Formula & Symmetry & Functional & Formation energy per atom [eV atom⁻¹] \\
\hline
Ca2O5W & C2, No. 5 & r2SCAN & -2.94 \\